Simulation summary

LuAu2 in I4/mmm, No. 139, at the r2SCAN equilibrium geometry | PBEsol + Boltzmann transport with a constant mean free path (remark: not checked against measurements) | three-axis average of the transverse orbital MR at a field-mean free path product of 100 T nm 0.59 % | three-axis average of the transverse orbital MR at a field-mean free path product of 1000 T nm 20 % | orbital Δρ/ρ (B ∥ I, three-axis average, Bℓ = 100 T nm) 0.27 % | orbital Δρ/ρ (B ∥ I, three-axis average, Bℓ = 1000 T nm) 11 %
TiNiAs in Pnma, No. 62, r²SCAN geometry, b < a < c setting | LAK + Boltzmann transport with a constant mean free path (remark: not checked against measurements) | three-axis average of the transverse orbital MR at a field-mean free path product of 100 T nm 2.4 % | three-axis average of the transverse orbital MR at a field-mean free path product of 1000 T nm 51 % | orbital Δρ/ρ (B ∥ I, three-axis average, Bℓ = 100 T nm) 1.6 % | orbital Δρ/ρ (B ∥ I, three-axis average, Bℓ = 1000 T nm) 32 %